DFT results

Q: What does PBEsol give for zincblende boron monoarsenide?
A: The boron–arsenic distance for the 4 closest arsenic neighbors is 2.07 Å and the longitudinal force constant ΦL(B–As) for the 4 As atoms nearest to B is 8.4 eV/Å².

Q: What does HSE06 give for B substituting for In (B_In) in indium(III) arsenide (InAs) (neutral)?
A: The boron–arsenic distance for the 4 closest arsenic neighbors is 2.20 Å and the longitudinal force constant ΦL(B–As) for the 4 As atoms nearest to B is 3.5 eV/Å².